Calculated properties

Formula	Space group	System	measured	Functional	Remark	ΔEf [eV per atom]
TiZr2Se6	C2/m, monoclinic	-	-	DFT (LDA)	doubtful: it includes the strain energy of another functional's geometry	-1.3
CdHgSTe	R3m	-	-	MACE-MPA-0 (machine-learned potential)	-	-0.3
sodium metaborate	P2_1/c, monoclinic	-	NaBO2 (R-3c): formation enthalpy = -977 kJ/mol (298 K)	DFT-PBEsol	-	-2.3
MoW2S8O	Cmmm, orthorhombic	-	-	DFT-PBEsol	-	-0.1
AlWTi	Fmm2, orthorhombic	-	-	PET-OMat-S (machine-learned potential)	-	-0.2
Ga2In4AsP2Sb3	P1, triclinic	-	-	DFT-PBEsol	-	-0.1
ZrHf3S2Se4Te2	-	isolated sheet	-	DFT-PBEsol	-	-1.3
PtIrGe2	Pmn2_1, orthorhombic	-	-	DFT-PBE	doubtful: it includes the strain energy of another functional's geometry	-0.4
Al4As3P	Cm, monoclinic	-	-	PET-OMat-S (machine-learned potential)	-	-0.5
Sn2GeSi	Cm, monoclinic	-	-	DFT (LDA)	doubtful: it includes the strain energy of another functional's geometry	0.2
InSbSeSTe	-	isolated sheet	-	DFT (r2SCAN)	doubtful: it includes the strain energy of another functional's geometry	-0.4
GaAlP2	P-4m2	-	-	PET-OMat-S (machine-learned potential)	-	-0.5
In4Se3S	Pm-3m	-	-	DFT (r2SCAN)	-	-0.5
ZnSc2S4 thiospinel	-	-	-	RPBE	doubtful: it includes the strain energy of another functional's geometry	-1.5
double perovskite TiLa2MgO6	-	-	-	DFT (LDA)	doubtful: it includes the strain energy of another functional's geometry	-3.6
In2Al2PAs3	Cm	-	-	PET-MAD-S 1.6 (machine-learned potential)	-	-0.5
ReMo3S4Te4	Pm, monoclinic	-	-	SevenNet-0 (machine-learned potential)	doubtful: it includes the strain energy of another functional's geometry	-0.5
AlIn3As4	Pm, monoclinic	-	-	DFT-PBEsol	-	-0.2
HfPtS4	-	sheet	-	DFT (LDA)	doubtful: it includes the strain energy of another functional's geometry	-1.1
Pt4GeSi3	Pm	-	-	revPBE	doubtful: it includes the strain energy of another functional's geometry	-0.6
GaPtLa	P-62m, hexagonal	-	-	PET-MAD-S 1.6 (machine-learned potential)	-	-1.1
TiMgSnTe4	R3m, rhombohedral	-	-	DFT (r2SCAN)	doubtful: it includes the strain energy of another functional's geometry	-0.6
niobium(IV) sulfide	P-3m1, trigonal	-	NbS2 (phase not stated): formation enthalpy = -356 kJ/mol (298.15 K)	vdW-DF	-	-1.2
Nb4Ta2CN2	C2, monoclinic	-	-	DFT-PBEsol	doubtful: it includes the strain energy of another functional's geometry	-1.0
Si5GeC4	Cm, monoclinic	-	-	DFT-PBE	-	0.6
NiCoB2	Amm2, orthorhombic	-	-	DFT-PBE	doubtful: it includes the strain energy of another functional's geometry	-0.3
ZnCd3S4	Pmm2, orthorhombic	-	-	DFT-PBEsol	-	-0.7
chalcopyrite AISe	I-42d, tetragonal	-	formation enthalpy = -241.8 kJ/mol	DFT-PBEsol	doubtful: it includes the strain energy of another functional's geometry	-0.4
In2TeS	P3m1	-	-	r²SCAN+D3(BJ)-ATM	-	-0.6
Zn2CdMg3O6	Cm, monoclinic	-	-	DFT-PBEsol	-	-2.0
SnZrS2Se2	Pm, monoclinic	-	-	rev-vdW-DF2	doubtful: it includes the strain energy of another functional's geometry	-0.9
AlGa3SbPAs2	Pm, monoclinic	-	-	PET-OMat-S (machine-learned potential)	-	-0.3